* Ca2Pt2Zn3Ga (space group No. 8): r²SCAN E_form -0.7 eV atom⁻¹
* K3Mg2PdF9 (space group P-3m1): HSE computed energy gap 4.2 eV